Simulation summary

layer of atomic nitrogen adsorbed on the silicon-terminated (101̄1) face of hexagonal MoSi₂, supercell area of 1.07 nm² by rev-vdW-DF2 (remark: not checked against measurements; lies above a mixture of thinner and denser layers in rev-vdW-DF2) -> average formation energy per adsorbate with respect to N₂ gas, 3.7 adsorbates/nm² -0.68 eV
SiF(CH₃)₃ adsorbed on the W(110) surface by rev-vdW-DF2 -> change in zero-point energy upon adsorption 0.01 eV, Bader net charge Q_ads -0.07 e, adsorption-induced work function change at a coverage of one adsorbate per 1.14 nm² -0.99 eV, upper end of the adsorbate's harmonic vibrational spectrum 3024 1/cm
B-substituted 3C-SiC (F-43m) at a doping level of 1.8×10²¹ atoms/cm³ (3.7% of C lattice positions), periodic neutral impurities, r2SCAN lattice of the undoped host, spin-orbit coupling neglected by DFT-r2SCAN (remark: not checked against measurements; its carriers are neither clearly free nor bound) -> band velocity relative to the undoped band's (corrected for the array's band folding, valence band, at the level that one hole per dopant would reach) 0.93, unfolded valence-band spectral weight retained at the filling level for one hole per dopant atom 62 %, share of the band on B (valence band, at the level that one hole per dopant would reach) 17 %, share of the band on the replaced atom before doping (valence band, at the level that one hole per dopant would reach) 2.7 %
gas-phase reaction Mo(acac)3 → Mo(acac)2 + acac, acac: acetylacetonato by a collision-limit estimate on PBE0-D3(BJ) (remark: not checked against measurements) -> log10 of the upper limit to the high-pressure-limit rate constant (s⁻¹) at 200 °C -20.9, log10 of the upper limit to the high-pressure-limit rate constant (s⁻¹) at 300 °C -13.5, log10 of the upper limit to the high-pressure-limit rate constant (s⁻¹) at 400 °C -8.3
gaseous IrCp(CO)(py)⁻, doublet, anion of: carbonyl(cyclopentadienyl)(pyridine)iridium by ωB97X-D3(BJ) -> distance from the Ir centre to the nearest ligand C atom 1.802 Å, longest Ir–C distance from the central atom to a ligand 2.337 Å, d(Ir–N) 2.061 Å, C–Ir–Cp bond angle 143 degrees, C–Ir–N valence angle 91 degrees, angle between the Ir–Cp centroid vector and the Ir–N bond 126 degrees
wurtzite AlN with Ca on 25% of the cation sites and Zr on 25% of the cation sites, stress-free, one quasi-random Al24Ca12Zr12N48 cell by r²SCAN+rVV10 -> cell volume per cation 26.16 Å³, c/a 1.497, mean dimensionless internal parameter, u 0.4026
GaMe3 adsorbed on bare Si(100), with buckled dimers (p(2×2)), coverage 0.85 per nm², intact by r²SCAN+rVV10 (remark: at best metastable, as a reacted form is lower in r2SCAN+rVV10) -> surface distortion energy 0.17 eV, adsorbate strain energy (distortion/interaction analysis) 0.21 eV, interaction energy of adsorbate and substrate frozen in their adsorbed geometries -0.97 eV, Ec^nl contribution to E_ads -0.32 eV
aqueous [Zn(H₃SiO₄)(OH)(H₂O)₄] complex, octahedral, singlet, ligand bound by 1 O, protonated at O ×3; ligand, in any protonation state: silicate by B3LYP-D4/C-PCM with 12 explicit outer waters -> average distance between Zn and the ligand's coordinating O 2.083 Å, mean Zn–O(hydroxido) bond length 2.058 Å, average zinc–water bond length 2.201 Å, count of donated hydrogen bonds to outer-sphere water 9, number of H-bonds accepted by the solute from the outer waters 7